Within SevenNet-0+D3(BJ) (machine-learned potential), MgCdPb2O4 (space group Pmm2) (remark: doubtful: it relaxed to a cell whose proportions differ from the given one's by over 8%) is found to have an isotropic shear modulus μ (Hill approximation) of 14.02 GPa, an aggregate Young's modulus Y (VRH) of 36.61 GPa, a ν_VRH of 0.306, a longitudinal wave velocity of the polycrystalline aggregate of 2.565 km s⁻¹, a transverse acoustic velocity vT in polycrystalline form of 1.356 km s⁻¹ and a Debye temperature from elastic constants of 176.4 K.

Sc5InN6 (space group P4/mmm) was studied in PET-MAD-S 1.6 (machine-learned potential), where its isotropic shear modulus μ (Hill approximation) equals 149.1 GPa, its aggregate Young's modulus Y (VRH) equals 356.3 GPa, its C11 equals 408.9 GPa, its C12 equals 73.84 GPa, its C13 equals 106.1 GPa and its C33 equals 361.4 GPa.

Sc4AsTe4 (space group I4/m) was studied in MACE-MPA-0 (machine-learned potential), where its isotropic shear modulus μ (Hill approximation) equals 31.02 GPa, its aggregate Young's modulus Y (VRH) equals 75.90 GPa, its C11 equals 87.87 GPa, its C12 equals 21.47 GPa, its C13 equals 19.31 GPa and its C33 equals 118.6 GPa.

Within DFT-r2SCAN, AgMnO2 (space group P-1) is found to have an isotropic shear modulus μ (Hill approximation) of 34.89 GPa, an aggregate Young's modulus Y (VRH) of 95.70 GPa, a largest atomic spin magnetic moment of 3.673 μ_B, a ν_VRH of 0.371, a longitudinal wave velocity of the polycrystalline aggregate of 5.127 km s⁻¹ and a transverse acoustic velocity vT in polycrystalline form of 2.320 km s⁻¹.